[r2SCAN+rVV10] C₁₃H₁₀BrNO₂ in P1̄, triclinic: E_f = -0.16 eV/atom
[DFT-r2SCAN] Hf₂InMn₂ in Cmmm, orthorhombic: E_f = -0.09 eV/atom
[DFT-r2SCAN] GeNi₇P₂Sb₂ in I4/mmm, tetragonal: E_f = -0.30 eV/atom
[DFT-r2SCAN] GeNbPt₂ in Pmma, orthorhombic: E_f = -0.57 eV/atom
[r2SCAN+U] Br₅NaPuRb₂ in Cmc2₁, orthorhombic: E_f = -1.91 eV/atom
[DFT-r2SCAN] GeMn₂Rh₃ in P3̄m1, trigonal: E_f = -0.57 eV/atom
[DFT-r2SCAN] Cl₂Cu₃F₆Ru in C2/m, monoclinic: E_f = -1.47 eV/atom
[r2SCAN+rVV10] LiNa₂PSe₄ in I4̄, tetragonal: E_f = -0.89 eV/atom
[DFT-r2SCAN] AgCuPd₃ in P1̄, triclinic: E_f = -0.05 eV/atom
[r2SCAN+rVV10] C₁₂H₁₇ClFNO in P2₁, monoclinic: E_f = -0.28 eV/atom
[r2SCAN+U] quadruple perovskite Cu₃DyFe₄O₁₂: E_f = -1.57 eV/atom
[r2SCAN+rVV10] CsLiPaTe3 in P21/m: E_f = -1.22 eV/atom
[DFT-r2SCAN] Al₄Au₂SiY in P4/nmm, tetragonal: E_f = -0.61 eV/atom
[DFT-r2SCAN] zircon-type O₄PSc in I4₁/amd, tetragonal: E_f = -3.16 eV/atom
[DFT-r2SCAN] Ga₃Mg₃Ni in C2/m, monoclinic: E_f = -0.23 eV/atom
[DFT-r2SCAN] CaIn₂Pt₂ in P2₁/m, monoclinic: E_f = -0.78 eV/atom